crystal  symmetry  theory  result  observed
WTaN2  No. 156  vdW-DF-cx  average DOS within approximately ±0.2 eV of the Fermi level 0.779 states/eV per atom; ⟨v_F⟩ 2.630 10⁵ m/s  -
rocksalt ZrN  No. 225  DFT-r2SCAN  room-temperature resistivity 15 micro-ohm cm  resistivity 14 μΩ cm (298 K)